DFT results

crystal & space group & system & method & frequency below which heat is carried (50%) [cm-1] & frequency below which heat is carried (90%) [cm-1] \\
\hline
Bi$_2$TeS$_2$ & R3m & 300 K & r2SCAN+rVV10 & 23 & 73 \\
zinc manganese oxide ZnMnO$_2$ & I-42d & 300 K & r2SCAN+U & 70 & 140 \\
ruthenium silicide Ru$_5$Si$_3$ & Pbam & 300 K & r²SCAN & 67 & 176 \\
Na2MoO4 & Fd-3m & at 600 K & r²SCAN & 70 & 816 \\
barium zinc ruthenium oxide Ba$_3$ZnRu$_2$O$_9$ & P-3m1 & 600 K & r²SCAN & 69 & 249 \\
dysprosium silver telluride DyAgTe$_2$ & P-42$_1$m & 300 K & r2SCAN+rVV10 & 23 & 77 \\
strontium copper arsenide SrCuAs & P6$_3$/mmc & 300 K & r²SCAN & 67 & 128 \\
Sr$_3$Ga$_3$Ge$_2$TaO$_{14}$ & P321 & 300 K & r²SCAN & 50 & 232 \\
Ti7TaN8 & Fm-3m & at 300 K & r²SCAN & 117 & 218 \\
GaAsO4 & I41md & at 600 K & r²SCAN & 105 & 284 \\
magnesium zinc chromium nitride MgZn$_2$CrN$_4$ & Pmn2$_1$ & 300 K & r²SCAN & 61 & 115 \\
cadmium zinc sulfide CdZnS$_2$ & Pna2$_1$ & 300 K & r²SCAN & 38 & 77 \\
Na4CoTeO6 & P2/c & at 600 K & r2SCAN+U & 60 & 225 \\
lanthanum rhenium oxide La$_2$ReO$_5$ & I4/m & 300 K & r²SCAN & 47 & 122 \\
strontium holmium ruthenium oxide Sr$_2$HoRuO$_6$ & P2$_1$/c & 300 K & r²SCAN & 60 & 165 \\
dissakisite CaLaMgAl$_2$Si$_3$O$_{12}$(OH) & - & 600 K & r²SCAN & 75 & 467 \\